Calculated properties

Calculations on F interstitial at the Σ3 (111)[11̄0] symmetric tilt grain boundary in CsCl-type RuAl (one segregated atom for every 0.62 nm² of boundary) with DFT (PBEsol) (remark: not checked against measurements) yield a segregation energy from an interstitial site in bulk RuAl (negative if bound) (most stable site) of -2.63 eV.